{"compound": "BaCaMgSbP", "space_group": "Cmc21", "method": "hybrid DFT (HSE06)", "theoretical least direct gap [eV]": 1.39, "theoretical band gap with spin-orbit coupling [eV]": 1.20, "theoretical least direct gap with spin-orbit coupling [eV]": 1.29}
{"compound": "CaLaZn2Si2", "space_group": "P-3m1", "method": "DFT (r2SCAN)", "quadrupole coupling size (La) [MHz]": 9.80, "highest NQR line (La) [MHz]": 2.10, "field gradient Vzz (Zn) [×10²¹ V/m²]": 7.59, "field gradient's asymmetry (Zn)": 0.00, "quadrupole coupling size (Zn) [MHz]": 22.4, "highest NQR line (Zn) [MHz]": 6.71}